1. PbSnSeTe [P4/mmm]: RPBE volume per atom 33 Å^3/atom
2. Cd1 Ge1 Mg1 O6 Pb1 [#146]: PBEsol volume per atom 12 Å^3/atom
3. SnGe3 [R3m]: GFN1-xTB (tight binding) volume per atom 26 Å^3/atom
4. Mg5 Se6 Zn1 [#146]: SevenNet-l3i5 (machine-learned potential) volume per atom 26 Å^3/atom